compound  space group  case  functional  remark  result
an interstitial O2 molecule in amorphous In-Ga-Zn oxide (In:Ga:Zn = 1:1:4)  -  at a site beside a void where it rests at charge 0 as a triplet O2 molecule, with O bonded to no metal, and O bonded to no metal  HISS  a learned potential made the glass; not checked against measurements, and a related check on crystals missed; one site in one model  defect correlation energy U_eff 0.65 eV
amorphous Al$_2$O$_3$ surface with an OH density of 7.2 nm⁻²  -  tetrakis(dimethylamido)zirconium adsorbed, A = 1.11 nm² per cell  ωB97M-V//r2SCAN+rVV10  not checked against measurements; crowded by its periodic images; includes a surface proton's move; one patch of a glass that a learned potential made; the slab has a lower form  adsorption energy of the intact molecule, negative when bound -2.41 eV
(01$\bar{1}$2) GaF$_3$ at the fivefold site  -  reaction Ga(C2H5)* + 2 F* → Ga vacancy + GaF2(C2H5)(g) at a top Ga atom (originally bonded to 5 F), surface area of 2.01 nm² per cell  HSE06-D3(BJ)//r2SCAN+rVV10  not checked against measurements; a state may be metastable  desorption energy (E$_{des}$) of the etch product 3.35 eV
Ir(EtCp)(chd) adsorbed on Ir(211) precovered with 7.7 O per nm²  -  1.82 nm² cell, chd: 1,3-cyclohexadiene  RPBE//rev-vdW-DF2  the same calculation in rev-vdW-DF2 missed its lab check on clean surfaces  surface binding energy of the adsorbate, E$_b$ (negative if bound) 0.00 eV
amorphous HfO$_2$ surface with an OH density of 6.7 nm⁻²  -  reaction O-H* + Hf(MeCp)2Me(OMe) → O-Hf(MeCp)2Me* + MeOH (Hf(MeCp)2Me(OMe) = methoxo(methyl)bis(methylcyclopentadienyl)hafnium) at a full inhibitor layer of butylphosphonic acid (bound by BuPO3H2 + OH* → PC4H10O3* + H2O; 3.3 per nm²), less one molecule per cell,, A = 1.19 nm² per cell  optB88-vdW//r2SCAN+rVV10  not checked against measurements; a product has no bond to the surface, and might desorb; one patch of a glass that a learned potential made  reaction energy to the adsorbed products, relative to the separated reactants -0.73 eV; overall reaction energy, separated reactants to separated products -0.10 eV
a-SiO$_2$ (4.1 OH/nm²)  -  band of the Si-O stretch of OH bonded to Mo and Si (mixed with the motion of the slab's own bonds; one mode per cell) at the reacting site before the step O-H* + O-MoCl4* → (O)2MoCl3* + HCl (earlier: MoCl5 binds at O-H and loses Cl as HCl), in-plane cell area of 1.5 nm²  rev-vdW-DF2  such values missed their lab check in r2SCAN+rVV10; one small patch, and a learned potential made the glass; less sure, as it couples to atoms that were held  harmonic normal-mode frequency 813 cm^-1
α-Ga2O3  R-3c  Ge on Ga's site, charge +1, no free-carrier scattering, averaged over directions  PBEsol (partly with r2SCAN force constants) + T-matrix and Boltzmann transport  the same calculation in r2SCAN missed its lab check on dopants that give free carriers; the defect's scattering is probably a little low  300 K lattice thermal conductivity at a defect density of 1E17 cm-3 15.3 W/mK; lattice thermal conductivity at 300 K for a defect concentration of 1 × 10¹⁸ cm⁻³ 15.2 W/mK; lattice thermal conductivity at 300 K for a defect concentration of 1 × 10¹⁹ cm⁻³ 15.2 W/mK; lattice thermal conductivity κ$_L$ (300 K, 1e20 defects/cm³) 15.0 W/mK; k$_L$ (300 K, defect conc. 1e21 cm⁻³) 13.5 W/mK
a single Cu adatom on bare TiN(100)  -  -  r2SCAN+rVV10  this method missed its lab check on metal adatoms; the program warned about an electronic state  E$_{ad}$, free-atom reference (negative for exothermic adsorption) -1.926 eV